Computed values

With transition-state theory on rev-vdW-DF2//r²SCAN+rVV10 (no better than guessing on published processes), we obtain for the initial uptake of Si2Cl6 after the inhibitor (dimethylamino)trimethylsilane (100 Pa; a full layer wherever it stays) on W(110) (bare) against a-Si3N4 terminated by NH2 at 4.3 per nm² and NH at 4.3 per nm² (precursor gas at 10 Pa) (remark: this method missed its lab check on sticking probabilities; first steps on ideal surfaces, not a film's selectivity; one patch of a glass that a learned potential made; the slab has a lower form; this approach missed its lab check on selectivity; uptake on W(110) is rough) a log10 of the uptake rate ratio of W(110) to Si3N4 at 250 °C of -9.4, a log10 of the uptake rate ratio of W(110) to Si3N4 at 400 °C of -6.9 and a log10 of the uptake rate ratio of W(110) to Si3N4 at 550 °C of -5.3.